amorphous InGaZnO4, In atom (bonded to 5 O and 1 H; to 6 O without the defect; 2.25 Å from the defect) at an O vacancy holding one H (charge -1; as H on metal; the missing O was bonded to 3 In and 1 Ga; nearest metals Ga at 1.5 Å, Zn at 1.9 Å, Ga at 2.2 Å, Zn at 3.2 Å and Ga at 3.3 Å) by HSE06 on r²SCAN geometries (remark: such values missed their lab check, which had only other elements; a learned potential made the glass; metals trap two of the electrons, and in HSE06 such forms are almost never as stable as charge +1) => ¹¹⁵In NQCC (C_Q) 90 MHz